Simulation summary

Compound & Case & Theory & Remark & Result \\
\hline
polar orthorhombic (Pca21) HfO2 with Sc on 6.25% of the cation sites and compensating vacancies on 1.56% of the O sites & (111) film at +3% biaxial strain, one quasi-random Hf30Sc2O63 cell, uniform polarization reversal through the tetragonal structure & GGA-PBEsol & the same calculation in r2SCAN+rVV10 missed its lab check; the tetragonal structure is distorted; real films switch at far lower fields & theoretical intrinsic coercivity from the steepest slope of the polarization-reversal path, forward 17.9 MV/cm; backward intrinsic coercive field (maximum-slope estimate from the switching path) 18.6 MV/cm \\
hydroxylated m-ZrO$_{2}$(-111) at a bridging OH coverage of 4.5 nm⁻² & surface Zr atom (bonded to 6 O, and to O of the adsorbate; 1.5 Å below the adsorbate-free surface's top heavy atom; one of 2 alike) beside intact adsorbed Hf(OMe)4, adsorbate coverage of 0.75 per nm² & r²SCAN ΔSCF on r²SCAN+rVV10 geometries & its lab check passed, but had no case like this; a bond of the surface opens; less sure for a transition metal in a compound & ΔE$_{B}$(Zr 3d5/2) relative to the substrate line 0.00 eV; initial-state Zr 3d5/2 chemical shift referenced to the substrate signal -0.07 eV; final-state term of ΔE$_{B}$(Zr 3d5/2) relative to the substrate peak 0.07 eV \\
amorphous In-Ga-Zn oxide (In:Ga:Zn = 1:4:1) & O atom (bonded to 2 Ga and 1 Zn; 2.65 Å from the defect) at an O vacancy (charge 0; the missing O was bonded to 2 Ga and 1 Zn; nearest metals Ga at 1.5 Å, Ga at 1.6 Å, Zn at 2.7 Å, Ga at 3.0 Å and Ga at 3.5 Å) & HSE06 on r²SCAN geometries & such values missed their lab check; a learned potential made the glass & ¹⁷O quadrupolar coupling constant C_Q 5.88 MHz \\
amorphous Si4O5N2 & reaction Si-O + HBr → Si-Br + H-O of one molecule with one Si-O bond, at one 1.62 Å bond picked for a low transition state, with the attacked Si bonded to 2 O and 2 N, and the leaving O to 2 Si at an angle of 132° to the bond & r²SCAN+rVV10 & not checked against measurements; a learned potential made the glass & relative energy ΔE of the reactant complex (free gas + empty glass = 0) -0.40 eV \\